1. Ti$_2$TaC$_3$ (P$\bar{3}$m1): r²SCAN elastic shear modulus 217 GPa, Young's modulus of elasticity 520 GPa
2. SrTa$_4$Ru$_5$ (P4/mmm): r²SCAN D$_{calc}$ 12.65 g/cm3, energy above the lowest-energy combination of other phases 95 meV atom⁻¹, cohesive energy of the solid 6.79 eV/atom, DOS at the Fermi level 0.60 per eV per atom
3. VF$_4$ (C2/c): r2SCAN+U+rVV10 K$_0$ 26 GPa
4. Zn$_7$Be$_{24}$SiTe$_{32}$ (P$\bar{4}$3m): r2SCANh calculated bandgap energy 1.3 eV
5. α-CoV$_2$O$_6$ (C2/m): r2SCAN+U+rVV10 ΔH$_f$ -2.1 eV/atom
6. Y$_2$S$_3$ (R$\bar{3}$m): evGW0 calculated bandgap energy 4.0 eV; vs measured: Y2S3 (monoclinic, P21/m): band gap 2.58 eV
7. normal spinel Mg$_2$SnO$_4$, neutral oxygen vacancy defect: r²SCAN change in net magnetic moment per vacancy 0.00 μB
8. BaTa$_{18}$Mo$_{16}$As$_4$ (P4/mmm): r2SCAN+rVV10 K$_0$ 171 GPa
9. TaMoSbTe$_3$ (Pmn2$_1$): r2SCAN+D4 atomic volume 26 Å3/atom
10. LiCu4O5 (I4/m), no spin: r²SCAN ΔH$_f$ -0.9 eV/atom
11. K$_3$Mn$_2$H$_2$F$_5$ (Immm): r2SCAN+rVV10 CB to CB+1 separation ΔE at the CBM k-point 0.16 eV, minimum splitting between the top two valence bands near the VBM 0.00 eV, hole effective mass in the lightest direction 0.63 m_0, effective hole mass m$_h$* along the direction of largest mass 23.25 m_0, energy separation between the VBM and the opposite-spin valence band edge 0.00 eV, VB1–VB2 splitting at the VBM 0.09 eV
12. Ni$_2$Cu$_5$Sn$_6$Bi$_2$ (P$\bar{3}$m1): r²SCAN K$_0$ 83 GPa
13. Ga$_{37}$As$_{34}$ (P3): r2SCAN+rVV10 atomic volume 23 Å3/atom
14. NbMoSi (P$\bar{6}$2m): r²SCAN ΔH$_f$ -0.6 eV/atom
15. Li4BaZn (Cmmm): r²SCAN atomic volume 26 Å3/atom
16. NiCu44Ge5 (Pmm2): GGA-PBEsol elastic shear modulus 48 GPa, Young's modulus of elasticity 132 GPa